Calculated properties

Ta2C (P-3m1), W migration by the vacancy mechanism, on Ta's site, paired with a vacancy of Ta | optB86b-vdW on r2SCAN geometries (remark: not checked against measurements) | solute–vacancy binding energy (positive = attractive): 0.16 eV
SiHF3 adsorbed on Si-terminated Mo5Si3(110) | RPBE//rev-vdW-DF2 (remark: the same calculation in rev-vdW-DF2 missed its lab check; some starts fell apart, so it may be short-lived) | surface binding energy of the adsorbate, Eb (negative if bound): 0.10 eV | ΔEf (vs. HF(g), SiH4(g), H2(g)): -3.42 eV
Zn-Ta co-doped wurtzite GaN with 33.3% Zn and 16.7% Ta on the cation sites, stress-free, one quasi-random Ga24Zn16Ta8N48 cell, single domain | DFT-PBEsol (remark: not checked against measurements) | piezoelectric modulus e33: 1.41 C m⁻² | piezoelectric modulus e31: -0.43 C m⁻² | piezoelectric modulus e15: -0.17 C m⁻² | e31,f: -1.03 C m⁻²
gas-phase dissociative ionization e⁻ + SiH2(NMe2) → SiH(NMe2)⁺ + H + 2 e⁻ | CCSD(T)//ωB97X-D3(BJ) (remark: not checked against measurements) | thermodynamic threshold (T = 0 K): 10.18 eV
a-Ta2O5 with an OH site density of 4.7 sites/nm², reaction O-H* + Hf(NMe2)4 → O-Hf(NMe2)3* + HNMe2 (Hf(NMe2)4 = tetrakis(dimethylamido)hafnium), 1.27 nm² cell, gas at 10 Pa | transition-state theory on ωB97M-V//r2SCAN+rVV10 (remark: r2SCAN+rVV10 missed its lab check on sticking probabilities; an upper limit; no saddle was found; one patch of a glass that a learned potential made; the slab has a lower form; with estimated vibrations) | log10 of the net turnover frequency in s⁻¹ at 150 °C, neglecting competing reactions: 4.1 | log10 of the net turnover frequency in s⁻¹ at 250 °C, neglecting competing reactions: 4.1 | log10 of the net turnover frequency in s⁻¹ at 350 °C, neglecting competing reactions: 4.0 | log10 of the net turnover frequency in s⁻¹ at 450 °C, neglecting competing reactions: 4.0
Σ3 (112) symmetric tilt grain boundary about the [1-10] axis in CsCl-type RuAl, with Co substituting for Al, 4.59 solute atoms per nm² | LDA + Landauer transport (remark: the same calculation in r2SCAN missed its lab check on pure metals' clean boundaries; what a magnetic solute adds depends strongly on the functional; may not be converged) | RA_↑: 2.03 fΩ m² | spin-down resistance-area product: 4.26 fΩ m²
a Si vacancy with added 2 H near the interface of SiO2 on Si(001) (model 3), 3.4 Å into the Si from interface 1 | HISS (remark: one site in one model; includes a wider rearrangement of the stack; not checked against measurements) | EB (positive = exothermic binding) from 2 atomic H, same charge -1 on both sides of the reaction: 6.00 eV | EB (positive = exothermic binding) from 2 atomic H, same charge -2 on both sides of the reaction: 6.04 eV | binding energy (positive if bound) relative to 2 free H atoms (Fermi level at the CBM of Si): 6.00 eV
non-crystalline InGaZnO4, O atom (bonded to 2 In and 1 Ga; 2.82 Å from the defect) at an O vacancy holding one H (charge +1; as H on metal; the missing O was bonded to 2 Ga and 1 Zn; nearest metals Ga at 1.8 Å, Zn at 1.8 Å, Ga at 2.9 Å, Zn at 3.8 Å and Ga at 3.9 Å) | HSE06 on r2SCAN geometries (remark: such values missed their lab check; a learned potential made the glass) | ¹⁷O quadrupolar coupling constant C_Q: 5.00 MHz
amorphous Si28B6P4O75 (BPSG, 3 B : 2 P : 14 Si), reaction B-O + HCl → B-Cl + H-O of one molecule with one B-O bond, at one 1.37 Å bond picked for a low transition state, with the attacked B bonded to 3 O, and the leaving O to 1 B and 1 Si at an angle of 127° to the bond, with the molecule beside it, before it reacts | r2SCAN+rVV10 (remark: the glass is a bond-switching model) | distance of the departing oxygen atom from the attacked boron atom: 1.37 Å | B–Cl distance (attacked atom to the molecule's Cl): 3.02 Å | internuclear distance r from the transferred H to the Cl of the attacking molecule: 1.30 Å | r(leaving O···transferred H): 3.37 Å
amorphous In-Zn oxide (In:Zn = 1:3), Zn atom (bonded to 4 O; 3.27 Å from the defect) at an O vacancy holding one H (charge -1; as H on metal; the missing O was bonded to 1 In and 3 Zn; nearest metals In at 1.4 Å, Zn at 1.8 Å, Zn at 2.1 Å, Zn at 2.7 Å and Zn at 3.3 Å) | DFT-r2SCAN (remark: not checked against measurements; a learned potential made the glass; it may ionize in a larger cell; metals trap two of the electrons, and in HSE06 such forms are almost never as stable as charge +1; without the cell's charged background, about 0.2 eV higher per unit of positive charge; with the core hole its sign may differ) | initial-state Zn 1s core-level binding energy shift relative to the Zn average in the defect-free film: 0.18 eV | change in the atom's initial-state Zn 1s binding energy on introducing the defect: 0.00 eV
P-3m1 Pt2Al3(01-12) roughened by 0.5 monolayer of its own atoms on random lattice sites, mean of 2 samples, 151 Å² surface cell | LAK + Boltzmann transport (remark: the same calculation in r2SCAN missed its lab check on pure metals) | 1 - p (0 for a specular surface): 0.835 | current-direction-averaged slope of film resistivity versus inverse thickness per surface, thick-film limit: 24.32 μΩ cm nm | resistivity size-effect coefficient per surface, Δρ × t, thick-film limit, transport along [2-1-10]: 18.38 μΩ cm nm | resistivity size-effect coefficient per surface, Δρ × t, thick-film limit, transport along [01-1-1]: 30.28 μΩ cm nm
Ru(0001), with a quarter layer of O in hcp hollows (2×2), Al atom (bonded to 2 H and N, and to O of the surface) of intact adsorbed AlH3(NMe3), coverage 0.99 per nm² | PBEsol ΔSCF on r2SCAN+rVV10 geometries (remark: its lab check passed, but had no case like this; its calibration, in a metal, may not carry over; at best metastable, as a reacted form is lower) | Al 2p3/2 binding energy (referenced to the Fermi level, calibrated to one measured line): 72.81 eV
Ti-doped layered hexagonal Zn0.67Mg0.33O with charge-compensating cation vacancies (Ti on 2.08%, vacancies on 2.08% of cation sites), layers held flat, stress-free, one quasi-random Zn30Mg16TiO48 cell | r2SCAN+rVV10 | cell volume normalised by the number of cation sites: 22.19 Å^3 | unit-cell c/a ratio: 1.258
hexagonal lanthana (P-3m1), pair made of a La monovacancy and In on the La site (V_La–In_La), in the lowest form on its migration path | DFT-PBEsol (remark: a rival form or path lies close; not checked against measurements) | lowest eigenvalue of the elastic dipole tensor in charge state -3, with the Fermi level at the VBM (positive for lattice expansion): 0.7 eV | middle eigenvalue of the elastic dipole tensor, charge state -3, EF at the valence band maximum (positive for lattice expansion): 3.2 eV | P1 in the -3 charge state for EF = Ev (elastic dipole principal values ordered P1 ≥ P2 ≥ P3, positive for dilatation of the crystal): 4.8 eV
methylated amorphous SiO2 (a model of SiOCH), with 2.8 Si-CH3 and 1.4 OH per nm², reaction O-H* + TaCl5 → O-TaCl4* + HCl, 1.45 nm² cell, gas at 10 Pa | transition-state theory on HSE06-D3(BJ)//r2SCAN+rVV10 (remark: r2SCAN+rVV10 missed its lab check on sticking probabilities; one patch of a glass that a learned potential made; the slab may have a lower form) | kB T² d ln k/dT for the reaction from the adsorbed state at 250 °C: 0.51 eV | log10(k/s⁻¹) from the adsorbed state at 250 °C: 7.8 | base-10 logarithm of the reverse rate coefficient in s⁻¹ at 250 °C: 9.3 | base-10 logarithm of the reactive sticking coefficient, 250 °C: -0.6
amorphous indium zinc oxide with an atomic In:Zn ratio of 5:1, In atom (bonded to 5 O at 2.04 to 2.18 Å), defect-free, quenched sample 1 | DFT-r2SCAN (remark: such values missed their lab check, which had only other elements; a learned potential made the glass) | C_Q(¹¹⁵In): -232 MHz | asymmetry parameter of the nuclear quadrupole interaction: 0.83
wurtzite aluminum nitride, H interstitial defect (H_i), with the pure elements as reservoirs | DFT-HSE06 (remark: not checked against measurements) | E_form (EF at midgap): 1.76 eV | most stable charge state with the Fermi level at midgap: 1 e | formation energy E_f of the defect with charge +1 for a Fermi level at the top of the valence band: -1.04 eV | formation energy E_f of the defect with charge -1 for a Fermi level at the top of the valence band: 5.41 eV
cubic niobium (Im-3m), Al substitutional (Al_Nb) | optB86b-vdW on r2SCAN geometries (remark: not checked against measurements) | solution energy of Al relative to bulk Al: -0.66 eV
3C-silicon carbide, Zn interstitial defect (Zn_i), charge +2, no free-carrier scattering | HSE06 (partly with r2SCAN force constants) + T-matrix and Boltzmann transport (remark: the same calculation in r2SCAN missed its lab check on dopants that give free carriers; the defect's scattering is probably a little low; may not be converged in the phonon mesh) | κ_lat(300 K) at a defect concentration of 1×10¹⁷ cm⁻³: 538 W m-1 K-1 | lattice thermal conductivity (LTC) with 1 × 10^18 defects/cm^3 at T = 300 K: 514 W m-1 K-1 | phonon contribution to the thermal conductivity at 300 K with 1 × 10¹⁹ defects per cm³: 403 W m-1 K-1 | lattice contribution to the thermal conductivity at 300 K with 1 × 10²⁰ defects per cm³: 211 W m-1 K-1
Ti(HN(CH3)2)(N(CH3)2)(NH) adsorbed on N/Ti-terminated TiN(100) | rev-vdW-DF2 | closest Ti(ads)–N(surf) contact: 1.97 Å | shortest Ti_ads–Ti_surf distance: 2.83 Å | closest N(ads)–Ti(surf) contact: 2.16 Å | maximum Ti–N bond distance in the adsorbate: 2.25 Å | maximum C–N bond distance in the adsorbate: 1.48 Å
pristine W(110), reaction Hf(NMe2)4 → Hf(NMe2)3* + NMe2* (Hf(NMe2)4 = tetrakis(dimethylamido)hafnium) at a full inhibitor layer of benzotriazole (bound by benzotriazole → C6H5N3*; 2.0 per nm²), 1.48 nm² cell | r2SCAN+rVV10 | Bader charge on the reacting W atom in the transition state: 0.26 e | Bader charge on the reacting Hf atom in the transition state: 2.37 e | Bader charge on the reacting N atom in the transition state: -1.15 e
w-AlN:B with B at 8.33% of cation sites, (0001) film at +3% biaxial strain, one quasi-random Al44B4N48 cell | DFT-PBEsol (remark: not checked against measurements) | a-axis lattice parameter: 3.162 Å | c-axis lattice constant: 4.815 Å
ClF3 adsorbed on hydroxylated wurtzite ZnO(10-10), with 3.0 terminal OH, 3.0 bridging OH and 3.0 H2O per nm², coverage 0.75 per nm², intact | rev-vdW-DF2//r2SCAN+rVV10 (remark: not checked against measurements; partly dissociated, with a bond stretched by over 18%; at best metastable, as a reacted form is lower in r2SCAN+rVV10; a bond of the surface opens) | adsorption energy, negative when adsorption is favourable: -1.11 eV
Y(Hf) substitutional point defect at the 180° domain wall with (010) wall plane in FE orthorhombic Pca2_1 Hf0.5Zr0.5O2, with the tetragonal pattern reversed and the polar layers in register, which is locally Pbca, cations ordered in planes that alternate along c, charge -1, defect at (0, 0, 0) of the non-polar parent's cell, one defect per 53 Å² of wall, wall moving with oxygen crossing the cation plane | HSE06 on r2SCAN+rVV10 geometries (remark: not checked against measurements; uncorrected for its images' field, which can attract the wall) | energy barrier for the domain wall to step through the defect in the easier direction: 0.966 eV | ΔE‡ of the domain-wall step through the defect, harder direction: 0.992 eV | overall DW propagation barrier across the defect site (easier direction): 0.966 eV | overall activation energy for the domain wall to cross the defect, harder direction: 0.992 eV
AlMe2Cl adsorbed on Si0.5Ge0.5(100), with OH on each dimer's Si and H on its Ge, on alternate sides of the row, coverage 0.82 per nm², intact | ωB97M-V//r2SCAN+rVV10 (remark: not checked against measurements; one random arrangement of the alloy; counts from the monomer, though the vapour can be largely dimers) | adsorption energy, negative when adsorption is favourable: -1.64 eV
CuAu-I ordered InGaAs2, pair made of a Ga monovacancy and an As monovacancy (V_Ga–V_As), In and Ga in alternate (001) planes (the real alloy is mostly random), charge 0, atom: In with 3 As at 2.58 to 2.59 Å, 3.1 Å from the defect | DFT-r2SCAN | ground-state q_Bader(In): 0.66 e | change in In Bader charge relative to the perfect crystal: -0.05 e
HfZrO4 (P21), C on O's site, an ordered alloy, on the 2a site with 2 Zr + 2 Hf + 4 O neighbours at a mean 2.38 Å | r2SCAN with HSE06 band edges (remark: the host's gap may be too narrow) | (+4/+3) CTL above the VBM: 2.66 eV | (+4/+3) CTL below the CBM: 3.04 eV | (+3/+1) CTL above the VBM: 2.79 eV | (+3/+1) CTL below the CBM: 2.92 eV | (-1/-2) CTL above the VBM: 2.96 eV | (-1/-2) CTL below the CBM: 2.75 eV
the gas-phase dissociative electron attachment e⁻ + AlMe2(SiCl3) → AlMe(SiCl3) + CH3⁻ | PBE0-D3(BJ)//ωB97X-D3(BJ) (remark: not checked against measurements) | thermodynamic threshold (T = 0 K): 3.40 eV
cubic trinickel silicide (Pm-3m), N at a vacancy trap on the Ni sublattice, N next to 5 Ni | DFT-r2SCAN (remark: rough, from a coarse k-mesh) | V_rel: 5.6 Å^3
amorphous In-Ga-Zn oxide (In:Ga:Zn = 4:1:1), In atom (bonded to 5 O; 3.99 Å from the defect) at an O vacancy (charge +2; the missing O was bonded to 1 In, 1 Ga and 2 Zn; nearest metals In at 2.3 Å, Zn at 2.4 Å, Zn at 2.5 Å, Ga at 3.1 Å and Zn at 3.2 Å) | DFT-r2SCAN (remark: such values missed their lab check, which had only other elements; a learned potential made the glass; includes a lasting rearrangement of the glass) | C_Q(¹¹⁵In): -257 MHz | asymmetry parameter of the nuclear quadrupole interaction: 0.64
bare Ir(111), Cl atom (bonded to 3 Ir of the surface) of reacted GaCl3 (split into Cl2Ga (on Ir) and Cl (on Ir)), coverage 0.98 per nm² | r2SCAN+rVV10 (remark: other products may be lower) | closest Cl–Ir contact distance to the surface: 2.47 Å | d_max(Cl–Ir_surf): 2.49 Å | height above the topmost non-hydrogen atom of the adsorbate-free surface: 1.9 Å
amorphous indium gallium oxide with an atomic In:Ga ratio of 1:5, Ga atom (bonded to 4 O; 3.93 Å from the defect) at an O vacancy (charge +2; the missing O was bonded to 3 Ga; nearest metals Ga at 2.0 Å, Ga at 2.2 Å, Ga at 2.3 Å, Ga at 3.2 Å and Ga at 3.9 Å) | LAK on r2SCAN geometries (remark: such values missed their lab check; a learned potential made the glass; the sign means little, as η is near 1) | NQCC C_Q for Ga-71: 9.1 MHz